vdW-DF-C09 run on Hf2Co3Si4 (space group P-3m1) finished: density of states within about 0.2 eV of the Fermi level = 0.686 states/eV per atom
SCAN run on Cr₂Mn₃Al (space group No. 123), pressure: 2.5 GPa finished: density of states within about 0.2 eV of the Fermi level = 0.466 states/eV per atom
r²SCAN run on Ir₄Cd₃Si (space group No. 139) finished: density of states within about 0.2 eV of the Fermi level = 0.316 states/eV per atom, shear modulus (Hill average) = 49.14 GPa, Young's modulus (Hill average) = 136.2 GPa, elastic constant C11 = 306.2 GPa, elastic constant C12 = 138.4 GPa, elastic constant C13 = 167.2 GPa
GAM run on AuBiOS (space group No. 67) finished: density of states within about 0.2 eV of the Fermi level = 0.039 states/eV per atom
rVV10 run on Hf2NbS5Te (space group P3m1) finished: density of states within about 0.2 eV of the Fermi level = 0.409 states/eV per atom, shear modulus (Hill average) = 23.21 GPa, Young's modulus (Hill average) = 57.92 GPa, elastic constant C11 = 111.7 GPa, elastic constant C12 = 24.31 GPa, elastic constant C13 = 14.40 GPa
HSE run on YFeIrSi2 (space group I-4m2), +1% biaxial strain in the (001) plane finished: density of states within about 0.2 eV of the Fermi level = 0.281 states/eV per atom, energy relative to the unstrained cell = 3.458 meV/atom, mean in-plane stress, positive in tension = 3.519 GPa
WC run on SrRh2Se6 (space group P-31m) finished: density of states within about 0.2 eV of the Fermi level = 0.423 states/eV per atom
DFT-LDA run on hcp In finished: density of states within about 0.2 eV of the Fermi level = 0.464 states/eV per atom, mean Fermi velocity = 13.65 10⁵ m/s
DFT-LDA run on MnPd2Li (space group Fm-3m) finished: density of states within about 0.2 eV of the Fermi level = 0.333 states/eV per atom, mean Fermi velocity = 4.898 10⁵ m/s, spin polarisation near the Fermi level = -2.37 %, largest spin moment on one atom = 3.600 μB
r²SCAN run on RuVCoGa (space group No. 216) finished: density of states within about 0.2 eV of the Fermi level = 0.583 states/eV per atom, mean Fermi velocity = 2.431 10⁵ m/s, spin polarisation near the Fermi level = 91.82 %, largest spin moment on one atom = 1.151 μB
r²SCAN run on HfPd₈ (space group No. 139), +3% [001] uniaxial strain, lateral dimensions fixed finished: density of states within about 0.2 eV of the Fermi level = 0.925 states/eV per atom, energy relative to the unstrained cell = 9.223 meV/atom, uniaxial stress, positive in tension = 6.034 GPa
GGA-PBEsol run on Ta₅Mn₄Ni (space group No. 123), (001)-plane biaxial strain: +1% finished: density of states within about 0.2 eV of the Fermi level = 0.616 states/eV per atom, energy relative to the unstrained cell = 3.277 meV/atom, mean in-plane stress, positive in tension = 3.554 GPa